Calculated properties

Compound & Symmetry & System & Functional & Formation energy [eV/atom] & experimental value \\
\hline
NaBe6Sc4Si12O36 & P6/m & - & r²SCAN & -3.12 & - \\
Sc2Se3 & R-3c, #167 & - & r2SCAN+rVV10 & -1.93 & - \\
K3Na2In4I9 & Immm, #71 & - & r2SCAN+rVV10 & -1.11 & - \\
Na20Ag3BiGe8Se28 & P2 & - & HSEsol & -0.82 & - \\
ScInTiO5 & Pnma, #62 & - & HSE & -2.85 & - \\
Y3IrGe2 & Pnma, #62 & - & r²SCAN & -0.98 & - \\
monoclinic Gd2MoO6 & - & - & r²SCAN & -3.15 & - \\
BaO & F-43m, #216 & - & r²SCAN & -2.66 & BaO (Fm-3m): formation enthalpy -132.3 kcal/mol (298 K) \\
BiSbF8 & P-1, #2 & - & HSE & -2.40 & - \\
Ba4W3S7 & Fm-3m & - & r2SCANh & -1.53 & - \\
Sc3Ti2NiSb3 & P63/mcm, #193 & no spin & r2SCAN+rVV10 & -0.76 & - \\
LaRh2Si & Cmcm & - & r²SCAN & -1.07 & - \\
Ca7MgZn8O16 & Pmn21, #31 & no spin & r2SCANh & -2.36 & - \\
Cs2GeTe2S & C2/m, #12 & - & r²SCAN & -0.92 & - \\
SiC53 & F-43m, #216 & - & HSE & 0.15 & - \\
SrSbO3 & P21/c & - & r²SCAN & -2.20 & - \\
RbBaZrNbO6 & R-3m, #166 & - & r²SCAN & -3.17 & - \\
Li3Y3Te2O12 & Ia-3d & - & r²SCAN & -2.56 & - \\
Mg3Ga4O9 & C2/m, #12 & - & r²SCAN & -2.43 & - \\
Ba3Ge4 & P42/mnm, #136 & - & GGA-PBEsol & -0.63 & - \\
Hf3O3N2 & Cmc21, #36 & - & r²SCAN & -2.99 & - \\
Ta18Nb8HgBi4 & P4/mmm, #123 & - & r²SCAN & 0.00 & - \\
Cs2Zn3Te2S2 & Ima2, #46 & - & r²SCAN & -0.99 & - \\
MnIn18Ga17As35Se & Pm, #6 & - & r2SCAN+rVV10 & -0.38 & - \\